When the reaction Si-H* + MoO2Cl2 → Si-(MoO2Cl2·H)* on Si(100)-2×1 fully covered by H–Si–Si–OH dimers with the same orientation along the row (1.18 nm² cell) is calculated with r2SCAN+rVV10 (remark: this method missed its lab check on barriers), the activation barrier (from the adsorbed state) is 1.07 eV and the transition-state energy (relative to the separated reactants) is 0.12 eV.
We ran ωB97M-V//r2SCAN+rVV10 with a CCSD(T) cluster correction on the etch step (*O)3SiF + H2O(g) → (*O)2SiF(OH) + *OH (H2O breaking the Si-O back bond) on α-cristobalite SiO2(101) with 4.9 single silanols per nm² (1.63 nm² cell) (remark: r2SCAN+rVV10 missed its lab check on barriers; a higher saddle may lie on the way) and found that its activation barrier (from the adsorbed state) is 1.89 eV, its transition-state energy (relative to the separated reactants) is 1.26 eV and its reverse barrier is 0.73 eV.